DFT results

Calculations on tetrakis(dimethylamido)hafnium adsorbed on a full inhibitor layer of 1,3-dimethylimidazol-2-ylidene (bound by IMe → C5H7N2* + ½ H2; 3.4 per nm²) on clean W(110) (1.48 nm² cell) with r²SCAN+rVV10 yield a shortest distance from the molecule's H to an inhibitor's C of 2.51 Å, a precursor Hf height relative to the top of the undisturbed layer (highest heavy atom) of 3.0 Å and a Bader charge of the adsorbate of -0.03 e. Calculations on bis(ethylbenzene)molybdenum adsorbed on a full inhibitor layer of acetic acid (bound by AcOH + OH* → C2H3O2* + H2O; 3.4 per nm²) on amorphous SiO2 surface with an OH density of 4.1 nm⁻² (1.45 nm² cell) with r²SCAN+rVV10 (remark: one patch of a glass that a learned potential made; the slab has a lower form) yield a shortest distance from the molecule's H to an inhibitor's C of 2.63 Å, a precursor Mo height relative to the top of the undisturbed layer (highest heavy atom) of 0.3 Å and a Bader charge of the adsorbate of 0.04 e. With r²SCAN+rVV10, we obtain for methoxo(methyl)bis(methylcyclopentadienyl)hafnium adsorbed on a full inhibitor layer of pyridine (bound by pyridine → pyridine*; 2.5 per nm²) on clean Ru(0001) (1.57 nm² cell) a shortest distance from the molecule's H to an inhibitor's C of 2.51 Å, a precursor Hf height relative to the top of the undisturbed layer (highest heavy atom) of 3.8 Å and a Bader charge of the adsorbate of -0.01 e. With r²SCAN+rVV10, we obtain for bis(ethylbenzene)molybdenum adsorbed on a full inhibitor layer of aniline (bound by aniline + OH* → C6H6N* + H2O; 4.5 per nm²), less one molecule per cell, on amorphous Al2O3 surface with an OH density of 7.2 nm⁻² (1.11 nm² cell) (remark: one patch of a glass that a learned potential made; the slab has a lower form) a shortest distance from the molecule's H to an inhibitor's C of 2.64 Å, a precursor Mo height relative to the top of the undisturbed layer (highest heavy atom) of 2.5 Å and a Bader charge of the adsorbate of -0.01 e.